{"formula": "m-hafnia", "case": "fluorine interstitial defect paired with a niobium-on-hafnium substitution (F_{i}–Nb_{Hf}), charge -1, spin 1/2, about C1 symmetry, nucleus: F with 2 Hf at 2.14 to 2.25 Å, 4 O at 2.26 to 2.46 Å and 1 Nb at 2.50 Å, part of the defect, 2.5 Å from the atom with the most spin", "xc": "hybrid DFT (HSE06)", "remark": "in a test radical the isotropic part was over 25% off the all-electron value", "smallest-magnitude ¹⁹F HFC tensor principal component [MHz]": 1.12, "intermediate-magnitude principal value of the ¹⁹F hyperfine tensor [MHz]": -1.80, "largest-magnitude ¹⁹F HFC tensor principal component [MHz]": 15.2, "core-polarization contribution to the isotropic ¹⁹F hyperfine constant [MHz]": -0.13}
{"formula": "zirconium orthosilicate (ZrSiO4)", "sg": "I41/amd, #141", "case": "fluorine-on-oxygen substitution paired with a fluorine-on-oxygen substitution (F_{O}–F_{O}), charge +1, spin 1/2, about C2 symmetry, nucleus: F with 1 Si at 1.66 Å and 2 Zr at 2.32 to 2.51 Å, part of the defect, 2.32 Å from the atom with the most spin, mean of 2 alike", "xc": "hybrid DFT (HSE06)", "remark": "this charge is never the stable one; in a test radical the isotropic part was over 25% off the all-electron value", "smallest-magnitude ¹⁹F HFC tensor principal component [MHz]": -1.68, "intermediate-magnitude principal value of the ¹⁹F hyperfine tensor [MHz]": 2.88, "largest-magnitude ¹⁹F HFC tensor principal component [MHz]": 41.9, "core-polarization contribution to the isotropic ¹⁹F hyperfine constant [MHz]": -6.69}
{"formula": "cubic Y2O3", "sg": "Ia-3", "case": "F on O's site next to F on O's site, charge -1, spin 1/2, about C1 symmetry, nucleus: F with 4 Y at 2.33 to 2.42 Å, 1 F at 2.49 Å and 4 O at 2.58 to 2.65 Å, part of the defect, 4.5 Å from the atom with the most spin", "xc": "hybrid DFT (HSE06)", "remark": "in a test radical the isotropic part was over 25% off the all-electron value", "smallest-magnitude ¹⁹F HFC tensor principal component [MHz]": -0.30, "intermediate-magnitude principal value of the ¹⁹F hyperfine tensor [MHz]": -0.37, "largest-magnitude ¹⁹F HFC tensor principal component [MHz]": 0.64, "core-polarization contribution to the isotropic ¹⁹F hyperfine constant [MHz]": 0.00}